Simulation summary

V2SeS (C2/m) by PBEsol -> density of states within about 0.2 eV of the Fermi level 0.993 states/eV per atom
hcp Sc (P63/mmc) by PBEsol+U -> density of states within about 0.2 eV of the Fermi level 1.941 states/eV per atom, mean Fermi velocity 2.360 10⁵ m/s